compound, case, theory, remark, net Ir growth per cycle (100 °C) [atoms/nm²], net Ir growth per cycle (200 °C) [atoms/nm²], net Ir growth per cycle (300 °C) [atoms/nm²], net Ir growth per cycle (400 °C) [atoms/nm²]
Ir thermal ALD on the Ir(111) surface with Ir(acac)3 as the precursor and SiH(CH3)3 as the co-reactant, "doses: 10 Pa for 2 s then 100 Pa for 10 s, with 5 s purges, acac: acetylacetonate", a mean-field microkinetic model on RPBE//rev-vdW-DF2 (worse than guessing on published processes), "this model missed its lab check; the model has no sink for the precursor's carbon, so any that stays limits growth; no growth of Ir, with solid C favoured; that may be false, as this functional puts deposition too far uphill", 0.00, 0.00, 0.00, 0.00